DFT results

1. non-crystalline InGaZnO4 formed by cooling at 3 kelvin per picosecond, Ga atom (bonded to 5 O at 1.85 to 2.22 Å), defect-free, quenched sample 2: r2SCAN meta-GGA (remark: such values missed their lab check; a learned potential made the glass) quadrupole coupling C_Q of ⁷¹Ga -17.6 MHz, field-gradient asymmetry η 0.56